Computed values

Compound; Space group; Theory; Result
Ba₂MgIn₂; C2/m, no. 12; r2SCAN; "electric field gradient Vzz at Mg 0.52 ×10²¹ V/m²; ηQ(Mg) 0.53; Mg quadrupolar coupling magnitude 2.49 MHz; Mg NQR frequency ν_NQR (highest line) 0.711 MHz"
KTi₅S₈; C2/m, no. 12; r2SCAN; "plasma energy 1.13 eV; root mean square (RMS) electron velocity on the Fermi surface 1.71 ×10⁵ m/s; product of electrical resistivity ρ and carrier mean free path λ 71.0 ×10⁻¹⁶ Ω m²; lowest plasma frequency ωp 0.81 eV; maximum Drude plasma frequency 1.50 eV; ρ × λ (best axis) 41.7 ×10⁻¹⁶ Ω m²"
C₂₄H₂₀AlCl₄P; I-4, no. 82; r2SCAN+rVV10; E_form -0.2 eV per atom
Ca₂ScZrAs₄; P2/m, no. 10; r2SCAN; "real part of the dielectric function at 633 nm 4.0; imaginary part of the dielectric constant at a wavelength of 633 nm 11"